formula, symmetry, system, theory, remark, result
HfZrO4, Pc, "Al on Zr's site next to C on O's site, polar orthorhombic phase, Hf and Zr in alternate (001) planes, charge 0, spin 1/2, on the O site with 1 Hf and 2 Zr at a mean 2.11 Å, about C1 symmetry, nucleus: Zr with 7 O at 2.11 to 2.29 Å, 3.09 Å from the atom with the most spin", HSE06, -, e²qQ/h (⁹¹Zr) 15.6 MHz; asymmetry parameter of the electric-field-gradient (EFG) tensor 0.71; spin density integrated over the atom's Voronoi cell 0.009 electrons; s-projected spin magnetization within the atom's PAW sphere 0.003 electrons; Nd↑ − Nd↓ in the atom's PAW sphere 0.007 electrons
baddeleyite (ZrO2), -, "S incorporated on the O sublattice (S_O), charge +1, spin 1/2, on the O site with 3 Zr at a mean 2.09 Å, about C1 symmetry, nucleus: Zr with 6 O at 2.07 to 2.20 Å and 1 S at 2.47 Å, 2.47 Å from the atom with the most spin", DD-PBE0 on HSE06 geometries, this charge is never the stable one, e²qQ/h (⁹¹Zr) 26.6 MHz; spin density integrated over the atom's Voronoi cell -0.001 electrons